Simulation summary

orthorhombic Pt2Mo (space group Immm), (001) surface plane, top layer Pt, then Mo; r²SCAN; specific surface energy: 2.50 J m⁻²
La2MgGeO6 (space group R-3), Er on La's site, in the growth that favours it most; r²SCAN with HSE06 band edges; defect formation energy ΔHD,q (q = +2, EF = EV): -0.57 eV; defect formation energy ΔHD,q (q = +1, EF = EV): 0.02 eV; defect formation energy ΔHD,q (q = 0, EF = EV): 0.69 eV